Simulation summary

A neutral native niobium interstitial (Nb_i) in NbWIrO9 (P3, trigonal) (relative to the pure elements, supercell of 36 atoms) was studied in PET-OMAD-S (machine-learned potential), where its formation energy equals -7.91 eV.
The neutral tellurium vacancy (V_Te) (site 1 of 3) in ordered CdSe0.5Te0.5 (Pm, monoclinic) (relative to the pure elements, supercell of 24 atoms) was studied in MACE-MPA-0 (machine-learned potential), where its formation energy equals 2.42 eV.
The neutral germanium vacancy (V_Ge) in GeSi2 (I41/amd, tetragonal) (30-atom host supercell) was studied in DFT (r2SCAN), where its mean outward shift of the defect site's first shell of neighbours equals -0.304 Å and its largest shift of a host atom equals 0.383 Å.
Within DFT (r2SCAN), the (11-20) facet of Sc4Ag2CuAl (R-3m, rhombohedral) (thickness t = 11.8 Å) is found to have a work function of 3.74 eV.
Zr substituting for Cu in LaCuO3 (R-3c) (1 in 8) was studied in PBEsol+DMFT, where its largest lasting moment of a d shell in the paramagnet equals 0.351 μB and its largest instantaneous moment of a d shell equals 0.969 μB.
Within optB88-vdW, the (11-20) surface of MgLaPd2 (R-3m) (9.0 Å film) is found to have a calculated band gap of 0.00 eV.
A (010) slab of Sc2NiAs (ca. 9 Å thick, in the ordered crystal's own setting, outermost Ni sites occupied by Pd) was studied in hybrid DFT (HSE06), where its density of states within about 0.2 eV of the Fermi level equals 0.352 states/eV per atom, its spin polarisation near the Fermi level equals -7.24 % and its largest spin moment on one atom equals 0.245 μB.
The (110) facet of TiTaMoRh (F-43m, cubic) (thickness t = 4.4 Å) was studied in PET-OMAD-S (machine-learned potential), where its surface energy equals 2.35 J/m².
Sc3In (Pm-3m) was studied in DFT (PBEsol), where its density of states within about 0.4 eV of the Fermi level equals 1.426 states/eV per atom.
Substitutional chromium on the iron site (Cr_Fe) in cubic perovskite strontium ferrate(IV) (Pm-3m, cubic) (1 out of 7) was studied in DFT (r2SCAN), where its density of states within about 0.4 eV of the Fermi level equals 0.237 states/eV per atom, its spin polarisation near the Fermi level equals 41.83 %, its net spin moment of the cell equals 25.55 μB and its largest spin moment on one atom equals 3.361 μB.
Within rev-vdW-DF2, MgAg2SnSe4 (I-4) is found to have a calculated gap between filled and empty levels of 0.064 eV.
Within DFT (LDA), a (100) slab of YHfSb (ca. 8 Å thick, in the ordered crystal's own setting, outermost Y sites occupied by Lu) is found to have a density of states within about 0.2 eV of the Fermi level of 1.136 states/eV per atom.
Within DFT (r2SCAN), Sc substituting for Al (6-fold site) in δ-Al3Ni2 (P-3m1) (1 in 18) is found to have a lattice constant a of 4.039 Å, a lattice constant c of 4.879 Å, a mean distance from the doped site to its 6 nearest neighbours of 2.494 Å and a change in volume per atom of 2.020 %.
The (11-20) facet of Zr2TaC2N (P3m1, trigonal) (thickness t = 9.7 Å) was studied in hybrid DFT (HSE06), where its work function equals 3.05 eV.
Within r²SCAN+SOC, SrRh3Zn2 (P6/mmm, hexagonal) is found to have a density of states within about 0.4 eV of the Fermi level of 0.940 states/eV per atom.
A neutral P vacancy (next to 2 Al and 2 In) in In2Al3P5 (I-4m2) (30-atom cell, from the pure elements) was studied in DFT (r2SCAN), where its formation energy equals 3.71 eV.
CdHg2ZnS4 (C2) was studied in DFT (r2SCAN), where its hole mass (harmonic mean over directions) equals 0.230 m_e.
Within HSEsol, the (001) facet of Sr2SnS3 (C2/c, monoclinic) (thickness t = 4.0 Å) is found to have an electron affinity of 2.64 eV.
Ge4SeTe2S (Cm) was studied in GW (G0W0@HSE06) (remark: doubtful), where its calculated band gap equals 0.28 eV.
A neutral La vacancy in LaAu2Ge2 (I4/mmm) (25-atom cell) was studied in DFT (r2SCAN), where its density of states within about 0.4 eV of the Fermi level equals 0.323 states/eV per atom.
Ni8Cu3 (C2/m, monoclinic) was studied in hybrid DFT (HSE06), where its largest spin moment on one atom equals 0.929 μB.
The (10-10) facet of Rh2In2Sn (P-3m1, trigonal) (thickness t = 11.5 Å) was studied in v2-sregTM, where its density of states within about 0.2 eV of the Fermi level equals 0.572 states/eV per atom.
Within DFT (PBEsol), Ta5Pt (Cmmm, orthorhombic) is found to have a lowest optical phonon at the zone centre (negative if imaginary) of 81.69 cm⁻¹.
Substitutional fluorine on the oxygen site (F_O) in Ca4OCl6 (P63mc, hexagonal) (1 out of 4) was studied in DFT (r2SCAN), where its substitution energy equals 2.03 eV.
Substitutional gold on the tin site (Au_Sn) in Ruddlesden-Popper barium orthostannate (I4/mmm, tetragonal) (1 out of 5) was studied in DFT (PBEsol), where its net spin moment of the cell equals 1 μB and its largest spin moment on one atom equals 0.367 μB.
Within hybrid DFT (HSE06), Cs2BiF6 (P-3m1, trigonal) (remark: doubtful: it includes the strain energy of another functional's geometry) is found to have a formation energy of -2.45 eV per atom.
Within DFT (PBEsol), the neutral tantalum vacancy (V_Ta) in Ta2CoAl3 (R-3m, rhombohedral) (relative to the pure elements, supercell of 24 atoms) is found to have a formation energy of 3.64 eV.
Within HISS, Mo substituting for Nb in Nb3Rh (Pm-3n) (1 in 24) is found to have a density of states within about 0.4 eV of the Fermi level of 0.513 states/eV per atom.
The (100) facet of YCu4Zn2 (I4/mmm, tetragonal) (thickness t = 9.5 Å) was studied in DFT (r2SCAN), where its surface energy equals 1.56 J/m².
Within r²SCAN+rVV10, the neutral mercury vacancy (V_Hg) in Sr2HgO2Br2 (C2/m, monoclinic) (28-atom host supercell) is found to have a net spin moment of the cell of 2 μB and a largest spin moment on one atom of 0.873 μB.
The (100) surface of Ag2Sn (I4/mmm) (9.1 Å film) was studied in r²SCAN+SOC, where its work function equals 4.14 eV.
Within hybrid DFT (HSE06), Ru2RhNi2Al5 (P4mm, tetragonal) (remark: doubtful: it includes the strain energy of another functional's geometry) is found to have a formation energy of -0.92 eV per atom.